Computed values

Crystal  Symmetry  Case  Method  Result
tetragonal LaPtAuPb<sub>2</sub>  #129  -  LDA  density of states within about 0.2 eV of the Fermi level 0.438 states/eV per atom
Mg2NiGaO6  R3  +0.5% biaxial strain in the (0001) plane  MACE-MPA-0 (machine-learned potential)  energy relative to the unstrained cell 0.396 meV/atom; mean in-plane stress, positive in tension 1.262 GPa